Computed values

Crystal	Symmetry	Case	Functional	Remark	E_vac − E_CBM [eV]
orthorhombic Cs3NaTe4	No. 71	(010)-oriented surface, film thickness 12.9 Å	HSE06	-	2.72
Cs3K2AuAs2	R-3m	(11-20) surface, 6.0 Å film	HISS	doubtful: the result may have an error that comes from the set-up or the analysis	1.11
trigonal Al2BPAs2	No. 156	(11-20)-oriented surface, film thickness 3.7 Å	HSE06	-	4.17
monoclinic Ga4AlAs5	No. 8	(010)-oriented surface, film thickness 6.0 Å	r2SCAN+D3(BJ)	-	4.80
orthorhombic In2AsSb	No. 26	(110)-oriented surface, film thickness 11.6 Å	HSEsol	-	4.05
CuSbS	Pnma	(010) surface, 5.9 Å film	PBEsol	-	4.64
trigonal Y2ScN3	No. 164	(11-20)-oriented surface, film thickness 6.7 Å	HSEsol	-	1.54
trigonal Ca2CdO3	No. 164	(10-10)-oriented surface, film thickness 5.9 Å	HSEsol	-	2.78